Computed values

[DFT (LDA)] trigonal CaLa₂Te₃ (P3̄m1): energy of formation = -1.63 eV per atom
[DFT-r2SCAN] hexagonal FrCdCl₃ (P6₃/mmc): energy of formation = -1.78 eV per atom